First-principles data

Na₂TiMoO₆ [No. 146] (biaxial ε∥ = -1.5%, (0001) plane) was studied in PBEsol, where its lattice parameter along the a axis equals 5.314 angstrom, its cell length c equals 13.54 angstrom, its density ρ equals 4.301 g/cm^3, its mean nearest-neighbour distance equals 1.924 angstrom, its min. Na–1NN distance equals 2.339 angstrom and its longest Na bond length in the first coordination shell equals 2.515 angstrom.
A freestanding sheet of tungsten(IV) sulfide (+6% uniaxial strain along the shortest lattice vector) was studied in PBE, where its lattice parameter along the a axis equals 3.392 angstrom, its lattice constant b equals 5.686 angstrom, its mean nearest-neighbour distance equals 2.444 angstrom, its vertical distance between the top and bottom atoms equals 3.410 angstrom, its min. W–1NN distance equals 2.421 angstrom and its longest W bond length in the first coordination shell equals 2.815 angstrom.
Within PBE+D3(BJ), PbSiAs2 [R3m] (-1.5% biaxial strain in the (0001) plane) is found to have a lattice parameter along the a axis of 3.820 angstrom, a cell length c of 26.13 angstrom, a density ρ of 5.812 g/cm^3, a mean nearest-neighbour distance of 2.470 angstrom, a min. As–1NN distance of 2.336 angstrom and a longest As bond length in the first coordination shell of 2.445 angstrom.
Within PBE+U, RbSbV₂O₇ [No. 13] is found to have a lattice parameter along the a axis of 8.611 angstrom, a lattice constant b of 5.147 angstrom, a cell length c of 7.251 angstrom and a lattice parameter β (conventional cell) of 101.1 deg.
WHf₂SiO₈ [No. 156] (pressurized to 8 GPa) was studied in PBEsol, where its lattice parameter along the a axis equals 5.642 angstrom, its cell length c equals 10.23 angstrom, its density ρ equals 4.102 g/cm^3 and its mean nearest-neighbour distance equals 1.742 angstrom.
Within PBE, Ti₃NiSi₄ [No. 6] (uniaxial strain ε = -1.5% along [001]) is found to have a lattice parameter along the a axis of 4.978 angstrom, a lattice constant b of 3.873 angstrom, a cell length c of 6.018 angstrom, a density ρ of 4.609 g/cm^3, a mean nearest-neighbour distance of 2.445 angstrom and a min. Ti–1NN distance of 2.503 angstrom.
Ta₂TiC₃ [No. 164] was studied in PBE, where its lattice parameter along the a axis equals 3.141 angstrom, its cell length c equals 7.660 angstrom, its density ρ equals 11.31 g/cm^3, its mean nearest-neighbour distance equals 2.212 angstrom, its min. C–1NN distance equals 2.202 angstrom and its longest C bond length in the first coordination shell equals 2.237 angstrom.
Ti₂IrPtSi₄ [No. 6] was studied in LDA, where its lattice parameter along the a axis equals 5.049 angstrom, its lattice constant b equals 3.929 angstrom, its cell length c equals 5.580 angstrom, its density ρ equals 8.934 g/cm^3, its mean nearest-neighbour distance equals 2.498 angstrom and its lattice parameter β (conventional cell) equals 91.67 deg.
Within PBEsol, AgAuSn [No. 139] is found to have a lattice parameter along the a axis of 4.102 angstrom, a cell length c of 14.06 angstrom, a density ρ of 11.89 g/cm^3, a mean nearest-neighbour distance of 2.769 angstrom, a min. Ag–1NN distance of 2.847 angstrom and a longest Ag bond length in the first coordination shell of 3.101 angstrom.
Within PBE+D3(BJ), InGa3Se4 [P3m1] is found to have a lattice parameter along the a axis of 3.833 angstrom, a cell length c of 16.06 angstrom, a density ρ of 5.200 g/cm^3, a mean nearest-neighbour distance of 2.514 angstrom, a min. Ga–1NN distance of 2.446 angstrom and a longest Ga bond length in the first coordination shell of 2.619 angstrom.
Within r²SCAN, In₂GaYN₄ [No. 6] (uniaxial strain ε = +1% along [001]) is found to have a lattice parameter along the a axis of 5.495 angstrom, a lattice constant b of 3.508 angstrom, a cell length c of 6.260 angstrom, a density ρ of 6.114 g/cm^3, a mean nearest-neighbour distance of 2.075 angstrom and a min. In–1NN distance of 2.156 angstrom.
Ni2TeSe2O8 [C2/c] was studied in PBE+U, where its lattice parameter along the a axis equals 12.68 angstrom, its lattice constant b equals 5.274 angstrom, its cell length c equals 11.61 angstrom and its lattice parameter β (conventional cell) equals 100.2 deg.
Within PBE+D3(BJ), TiTaSnS6 [P3m1] (at 4 GPa) is found to have a lattice parameter along the a axis of 3.408 angstrom, a cell length c of 16.33 angstrom, a density ρ of 5.457 g/cm^3, a mean nearest-neighbour distance of 2.463 angstrom and a ⟨dNN⟩ (Ti site, 6-fold coordination) of 2.412 angstrom.
In4GaSb5 [R3m] (at 1.5 GPa) was studied in PBE, where its lattice parameter along the a axis equals 4.579 angstrom, its cell length c equals 56.12 angstrom, its density ρ equals 5.561 g/cm^3, its mean nearest-neighbour distance equals 2.784 angstrom, its min. Sb–1NN distance equals 2.672 angstrom and its longest Sb bond length in the first coordination shell equals 2.839 angstrom.
H₂YGaO₄ [No. 6] was studied in PBE, where its lattice parameter along the a axis equals 4.683 angstrom, its lattice constant b equals 3.285 angstrom, its cell length c equals 5.189 angstrom, its density ρ equals 4.675 g/cm^3, its mean nearest-neighbour distance equals 1.438 angstrom and its lattice parameter β (conventional cell) equals 91.60 deg.
KLiTa₂O₆ [No. 146] (biaxial ε∥ = -1.5%, (0001) plane) was studied in PBEsol, where its lattice parameter along the a axis equals 5.459 angstrom, its cell length c equals 13.97 angstrom, its density ρ equals 6.964 g/cm^3, its mean nearest-neighbour distance equals 2.014 angstrom, its min. O–1NN distance equals 1.925 angstrom and its longest O bond length in the first coordination shell equals 2.148 angstrom.
Within PBEsol, Re₃Mn₃In₂C₂ [No. 115] (biaxial ε∥ = -4.5%, (001) plane) (remark: not the ground state) is found to have a lattice parameter along the a axis of 3.850 angstrom, a cell length c of 8.244 angstrom, a density ρ of 13.28 g/cm^3, a mean nearest-neighbour distance of 2.112 angstrom, a min. Re–1NN distance of 1.929 angstrom and a longest Re bond length in the first coordination shell of 2.135 angstrom.
ZnSnF6 [Pm] was studied in PBE, where its lattice parameter along the a axis equals 4.201 angstrom, its lattice constant b equals 5.688 angstrom, its cell length c equals 5.050 angstrom, its density ρ equals 4.498 g/cm^3, its mean nearest-neighbour distance equals 1.954 angstrom and its lattice parameter β (conventional cell) equals 114.2 deg.
PbCd₃Se₂Te₂ [No. 6] was studied in PBE, where its lattice parameter along the a axis equals 7.827 angstrom, its lattice constant b equals 4.600 angstrom, its cell length c equals 15.79 angstrom, its density ρ equals 5.634 g/cm^3, its mean nearest-neighbour distance equals 2.771 angstrom and its lattice parameter β (conventional cell) equals 96.75 deg.
Within PBE, Ge₂SSe [No. 166] (pressurized to 2 GPa) is found to have a lattice parameter along the a axis of 3.879 angstrom, a cell length c of 18.98 angstrom, a density ρ of 5.161 g/cm^3 and a mean nearest-neighbour distance of 2.723 angstrom.
MgPb4SSe4 [I4mm] (+2.4% biaxial strain in the (110) plane) was studied in PBE, where its lattice parameter along the a axis equals 4.355 angstrom, its cell length c equals 30.91 angstrom, its density ρ equals 6.807 g/cm^3, its mean nearest-neighbour distance equals 2.849 angstrom, its min. Pb–1NN distance equals 2.845 angstrom and its longest Pb bond length in the first coordination shell equals 3.682 angstrom.
In₂GaAlN₄ [No. 156] (uniaxial strain ε = +2.4% along [0001]) was studied in PBEsol, where its lattice parameter along the a axis equals 3.314 angstrom, its cell length c equals 11.20 angstrom, its density ρ equals 5.959 g/cm^3, its mean nearest-neighbour distance equals 2.003 angstrom, its min. N–1NN distance equals 1.907 angstrom and its longest N bond length in the first coordination shell equals 2.212 angstrom.
Within PBEsol, TiGeSi₂N₄O₂ [No. 1] (uniaxial strain ε = +2.4% along [010]) is found to have a lattice parameter along the a axis of 5.060 angstrom, a lattice constant b of 5.558 angstrom, a cell length c of 5.403 angstrom, a density ρ of 3.280 g/cm^3, a mean nearest-neighbour distance of 1.722 angstrom and a min. O–1NN distance of 1.651 angstrom.
Within r²SCAN, Nb₃AlC₂ [No. 194] (biaxial ε∥ = -1%, (0001) plane) is found to have a lattice parameter along the a axis of 3.085 angstrom, a cell length c of 19.34 angstrom, a density ρ of 6.872 g/cm^3, a mean nearest-neighbour distance of 2.301 angstrom, a min. C–1NN distance of 2.179 angstrom and a longest C bond length in the first coordination shell of 2.221 angstrom.